We ran PBE+D3(BJ) on a free-standing 2D crystal of HfSTe (180°-twisted bilayer, Te-on-Hf stacking) (remark: doubtful) and found that its work function is 4.79 eV.
We ran DFT (PBE) on a free-standing 2D crystal of niobium disulphide (2L, parallel, top-layer S over bottom-layer Nb) and found that its work function is 5.46 eV.
When a free-standing 2D crystal of MoSTe (bilayer, parallel stacking, S above a hollow site) is calculated with PBE+D3(BJ) (remark: doubtful), the work function is 3.29 eV.
When a free-standing 2D crystal of GeSc2Se2Te2 (bilayer, 180° twist, Se on top of Se) is calculated with hybrid DFT (HSE06) (remark: doubtful: the step to a band edge, which was taken from another method's bands, may not hold here), the work function is 5.50 eV.